## In(CH3)3 + SiCl(CH3)3 → In(CH3)2Cl + Si(CH3)4 ligand-exchange transition state in the gas phase, singlet path
ωB97X-D3(BJ) results
length of the breaking In–C bond: 2.27 Å
Mayer bond order (MBO) of the In–C bond being broken: 0.64
length of the breaking Si–Cl bond: 2.43 Å
Mayer bond order (MBO) of the Si–Cl bond being broken: 0.59
length of the developing indium–chlorine bond: 2.55 Å
forming-bond In-Cl Mayer BO: 0.43